defect complex of Ge_In and H near the interface of amorphous HfO₂ on amorphous In₃GaZn₂O₈, within non-crystalline In₃GaZn₂O₈, 3.3 Å from interface no. 1 / r2SCAN (remark: one site in one model; one charge is only metastable; the glass itself may hold the carrier; its depth differs with its charge; the same calculation in HSE06 missed its lab check) / trap energy E_T − E_V for the +2/+1 transition, with respect to the a-In₃GaZn₂O₈ valence band 2.08 eV / trap energy E_T − E_V for the +2/0 transition, with respect to the a-In₃GaZn₂O₈ valence band 1.44 eV
gaseous Ir(Me-amd)(C2H4)2, name: (N,N'-dimethylacetamidinato)bis(ethylene)iridium / ωB97X-D3(BJ) / charge on the Ir atom from Hirshfeld population analysis (HPA) 0.20 e / Hirshfeld charge on the N,N'-dimethylacetamidinato ligand -0.04 e / Hirshfeld charge on each ethylene ligand -0.08 e
HfO2 (Pca21), W on Hf's site / r2SCAN with HSE06 band edges (remark: spin-orbit coupling matters here, and is left out; less sure for a partly filled d or f shell; the host's gap may be too narrow) / E(3-/4-) - E_VBM 5.29 eV / E_CBM - E(3-/4-) 0.79 eV
bare Cu(111), RuO4 adsorbed on a full inhibitor layer of HCOOH (bound by HCOOH → CHO2* + ½ H2; 6.7 per nm²), 1.48 nm² cell, gas at 10 Pa / transition-state theory on r2SCAN+rVV10 (remark: not checked against measurements; the inhibitors move aside, over an unknown barrier; with estimated vibrations) / log10 of the equilibrium fractional coverage by the intact molecule at 250 °C, ignoring reactions 0.0
low-density non-crystalline InGaZnO₄ (mass density 5.24 g/cm³), O atom (bonded to 2 In and 1 Zn at 1.85 to 2.10 Å), pristine structure from quench run 3 / r2SCAN (remark: such values missed their lab check; a learned potential made the glass) / ¹⁷O quadrupole coupling C_Q (eQV_zz/h) 4.84 MHz / asymmetry parameter of the nuclear quadrupole interaction 0.44
clean Mo(110) surface, reaction Mo(NMe2)4 → C8H23MoN4* + H* (by C-H scission; Mo(NMe2)4 = tetrakis(dimethylamido)molybdenum) at a full inhibitor layer of acetic acid (bound by AcOH → C2H3O* + O* + ½ H2; 3.9 per nm²), lateral cell area 1.54 nm², under 10 Pa of gas / transition-state theory on optB88-vdW//r2SCAN+rVV10 (remark: not checked against measurements; an unconfirmed saddle; the adsorbed precursor is ionized, so this holds only at about one per cell; with estimated vibrations) / Arrhenius E_a of the reaction from the adsorbed state at 250 °C 1.13 eV / common logarithm of the forward reaction rate coefficient (per second, from the adsorbed state) at 250 °C -1.4
NiSi₂, densely packed step exposing a triangular microfacet (step B) on the (111) facet, fluorite structure, unreconstructed, terrace ending in a whole Si-Ni-Si layer, one layer high, from the vicinal (110) surface with terraces 4.4 Å wide, second lowest-energy edge termination in PBEsol at midway chemical potentials, whose least coordinated atom is Ni with 4 neighbours, with 1 fewer Si atom per period than the crystal and its terraces would have / RPBE on rescaled PBEsol geometries (remark: the same calculation in r2SCAN+rVV10 missed its lab check) / step formation energy per period at chemical potentials midway between the elemental limits 956 meV / E_step per unit length (μ midway between the pure-element limits) 247.0 meV/Å / formation energy per step period at the chemical potential of elemental nickel 722 meV / formation energy per step period at the chemical potential of elemental silicon 1191 meV
gas-phase dissociation nBuNH2 → CH3CH2CH2CHNH2 + H, parent molecule: butylamine / B2GP-PLYP-D3(BJ)//ωB97X-D3(BJ) (remark: not checked against measurements) / energy required to break the bond at T = 0 K 3.80 eV
CHC(C)NCHC adsorbed on the Ni (111) facet / RPBE//rev-vdW-DF2 (remark: the same calculation in rev-vdW-DF2 missed its lab check) / formation energy referenced to gas-phase CH₄, NH₃ and H₂ 9.61 eV
dissociative electron attachment to gas-phase BH₂(NCO) producing BH₂⁻ and NCO / CCSD(T)//ωB97X-D3(BJ) (remark: not checked against measurements; a ground state's spin is unsure) / 0 K thermochemical threshold energy 5.61 eV
hydroxylated (0001) surface of hexagonal La₂O₃ with 10.0 OH groups per square nanometer, band of the bend of OH bonded to three La (the highest in wavenumber of 6 such; one mode per cell), 1.2 nm² surface cell / r2SCAN+rVV10 (remark: not checked against measurements; one of several forms of this termination) / integrated IR absorption intensity per cell, polarised along the surface normal 0.1 km/mol
gaseous ZrCp(NMe2)3⁺, doublet, cation of: (cyclopentadienyl)tris(dimethylamido)zirconium / ωB97X-D3(BJ) / minimum Hirshfeld spin population on a single dimethylamido ligand 0.01 / maximum Hirshfeld spin population on a single dimethylamido ligand 0.92
BaPd₂Sb₂ (I4/mmm, No. 139), r2SCAN-relaxed structure / LAK (remark: without dispersion, so weakly bound layers or chains may lie too far apart) / average carrier speed at the Fermi level 7.85 ×10⁵ m/s
gas-phase reaction Zn(NEt2)2 → ZnH(NEt2) + EtN=CHMe / ωB97M-V//PBE0-D3(BJ) (remark: not checked against measurements) / enthalpy of activation at 298 K (one step) 177.5 kJ/mol / Gibbs free energy of activation at 298 K and 1 bar (one step) 177 kJ/mol / Gibbs free energy of activation at 500 K and 1 bar (one step) 176 kJ/mol / Gibbs free energy of activation at 700 K and 1 bar (one step) 174 kJ/mol
gas-phase dissociation HfCl(NMe2)3 → HfCl(NMe2)2 + NMe2 / ωB97M-V//ωB97X-D3(BJ) (remark: not checked against measurements) / energy required to break the bond at T = 0 K 4.23 eV
W self-diffusion in bulk bcc W / PBEsol (remark: the same calculation in r2SCAN missed its lab check) / E_f(V_W) 3.39 eV / self-interstitial formation energy in W 10.66 eV
inward diffusive transport of F at the mixed Al–Ir termination of IrAl(110), 2.0 F/nm², most stable site at depth ≤ 2.15 Å → most stable site at 2.15–4.3 Å depth / rev-vdW-DF2 (remark: not checked against measurements; a whole plane shifted sideways, so it may depend on the slab's size) / energy barrier for the entire pathway, neglecting zero-point vibrational energy 0.73 eV / zero-point energy (ZPE) contribution to the activation barrier 0 eV / kinetic prefactor (300 °C) 4.1e+12 s⁻¹
reaction CoF(OH)(g) + e⁻ → Co(OH)⁻(g) + F(g) / ωB97M-V//ωB97X-D3(BJ) (remark: not checked against measurements) / 0 K thermochemical threshold energy 4.24 eV
amorphous multicomponent oxide with In, Ga and Zn cations in a mole ratio of 3:1:1, 42 In atoms, pristine structure from quench run 4 / LAK on r2SCAN geometries (remark: such values missed their lab check, which had only other elements; a learned potential made the glass) / site-averaged absolute value of C_Q for ¹¹⁵In (all In sites) 205 MHz / ¹¹⁵In QCC C_Q (mean magnitude over the 20 atoms with an oxygen coordination number of 5) 212 MHz / ¹¹⁵In QCC C_Q (mean magnitude over the 22 atoms with an oxygen coordination number of 6) 199 MHz
4H-SiC (P6₃mc, No. 186), Tiᵢ / HSE06 (remark: a lower state may be missing; this method missed its lab check on levels) / 300 K emission peak width (FWHM) for capture of a VBM hole by the +1 charge state 0.42 eV
non-crystalline Al₂O₃ carrying 7.2 OH per nm² of surface, C atom (bonded to H and 2 C; one of 3 alike) of intact adsorbed pyridine, surface concentration Γ = 0.90 nm⁻² / PBEsol ΔSCF on r2SCAN+rVV10 geometries (remark: not checked against measurements; one small patch, and a learned potential made the glass; the surface is metastable, as it has a lower form) / core-level C 1s binding-energy shift (relative to C bonded to H and 2 C in gaseous pyridine, 1.39 and 1.39 Å from its heavy neighbours) 0.23 eV
CH₃C(O)CHCHCHCH adsorbed on the Ru (0001) facet / optB88-vdW//rev-vdW-DF2 (remark: the same calculation in rev-vdW-DF2 missed its lab check) / formation energy referenced to gas-phase CH₄, H₂O and H₂ 4.38 eV
clean p(2×2)-reconstructed Si(100) surface with asymmetric (buckled) dimers after uptake of 6.8 F atoms/nm², reaction F(g) → F(surface), 1.18 nm² supercell / HSE06//r2SCAN+rVV10 (remark: r2SCAN+rVV10 missed its lab check on metals) / mean ΔE_rxn from zero up to this coverage -5.55 eV
Ge (Fd3̄m, No. 227), substitutional Sb on the Ge site at the Lomer dislocation core, Burgers vector 1/2⟨110⟩, line along ⟨110⟩, glide plane (001), core structure: 5/7 ring, one defect per 16.1 Å of line / HSE06 on r2SCAN geometries (remark: the same calculation in r2SCAN missed its lab check in Si; an electronic state is unsure; the crystal between the cell's cores is strongly sheared) / defect–dislocation interaction energy, attraction counted as positive, Fermi energy 0.05 eV above the valence band edge 0.35 eV / defect–dislocation interaction energy, attraction counted as positive, Fermi energy 0.14 eV above the valence band edge 0.35 eV
layered hexagonal phase of GaN with a gadolinium cation fraction of 50%, constrained to stay flat, stress-free, Ga₂₄Gd₂₄N₄₈ SQS supercell, one configuration / r2SCAN+rVV10 / V per cation 29.13 Å³ / c/a lattice parameter ratio 1.340
Ca₂Pd₂Cd (Immm, No. 71), relaxed using the r2SCAN functional, a the shortest axis and c the longest / HSE06 + Boltzmann transport with a constant mean free path (remark: the same calculation in r2SCAN missed its lab check) / apparent carrier conc. n_Hall at 295 K (from magnitude of avg. R_H) 13.0 ×10²² cm⁻³ / 295 K Hall mobility per nm of MFP 0.345 cm2/V·s
decomposition of adsorbed Rh(CH₂CHCH₂)(CO) to adsorbed Rh(CO) and adsorbed CH₂CHCH₂ on Al/Rh-terminated RhAl(110) / rev-vdW-DF2 (remark: close to its periodic image, so may depend on the cell's size) / Rh–C distance in the transition state, breaking bond 3.56 Å / abs(ν_imag) at the TS, rigid slab 96 cm-1 / net Bader charge of the adsorbate at the transition state -1.51 e / zero-point vibrational energy correction to the forward reaction barrier -0.07 eV
Mg-doped polar orthorhombic HfO₂ (Pca2₁) with Mg on 3.12% of cation sites and charge-compensating vacancies on 1.56% of O sites, (001) film, +3% biaxial strain, Hf₃₁MgO₆₃ SQS cell, homogeneous polarization switching with polar and spacer layers interchanged / LDA (remark: the same calculation in r2SCAN+rVV10 missed its lab check; real films switch at far lower fields) / ideal coercive field from the steepest point of the switching energy profile, forward 40.6 MV/cm / backward intrinsic coercive field (maximum-slope estimate from the switching path) 38.4 MV/cm
β-Si3N4(0001) with 6.0 NH2 and 6.0 NH per nm², band of the symmetric N-H stretch of weakly hydrogen-bonded NH2 bonded to Si (2 modes per cell) at the reacting site after the step N-H* + Si(nPr)Cl3 → N-Si(nPr)Cl2* + HCl, 1.5 nm² cell / rev-vdW-DF2 (remark: not checked against measurements; the product may have lower forms) / integrated IR absorption intensity per cell, polarised along the surface normal 9.6 km/mol
the reaction NH2* → NH* + H* on Si-terminated tetragonal MoSi2(112) / harmonic transition-state theory on optB88-vdW//rev-vdW-DF2 (remark: the same calculation in rev-vdW-DF2 missed its lab check on barriers) / log10 of the forward rate coefficient in s⁻¹ at 200 °C -4.6 / log10 of the forward rate coefficient in s⁻¹ at 300 °C -1.7 / log10 of the forward rate coefficient in s⁻¹ at 400 °C 0.3 / base-10 logarithm of the per-site reverse rate constant in s⁻¹ at 300 °C and unit coverages -2.6
amorphous In-Zn oxide (In:Zn = 1:1), O atom (neighbours Zn at 2.05 Å (which has 4 O), In at 2.13 Å (5 O), In at 2.13 Å (5 O), In at 2.14 Å (6 O); 2.67 Å from the defect) at an O vacancy (charge 0; the missing O was bonded to 3 In and 1 Zn; nearest metals Zn at 1.9 Å, In at 2.1 Å, In at 2.2 Å, In at 2.7 Å and Zn at 3.3 Å), 1 eV broadening, energy scale calibrated to ZnO's measured peak / r2SCAN with half a core hole (remark: not checked against measurements; a learned potential made the glass; the structure isn't a minimum in HSE06; it may ionize in a larger cell) / O K-edge XAS peak cross-section (1st of 4 peaks) 0.59 Mb / cross section at the 2nd of 4 maxima in the O K-edge NEXAFS 1.13 Mb / O K-edge XANES peak cross-section (peak 3 of 4) 0.40 Mb / O K-edge NEXAFS peak height (absolute cross section, 4th of 4 peaks) 0.35 Mb
oxygen vacancy complexed with fluorine in the vicinity of the interface of amorphous Al₂O₃ with bixbyite-type In₂O₃(001), within non-crystalline Al₂O₃, 5.2 Å from interface no. 1 / HSE06 (remark: one site in one model; shallow levels aren't counted; includes a wider rearrangement of the stack) / stable defect charge q over the entire band gap of bixbyite-type In₂O₃ 1 e